Computed values

| Crystal | Space group | Functional | Result |
|---|---|---|---|
| TlPbSeCl | P4/mmm | r²SCAN+rVV10 | electron band mass 0.33 m₀ |
| Ba₃Co(CN)₃ | R3̄c | HSE06 | theoretical E_gap 0.05 eV |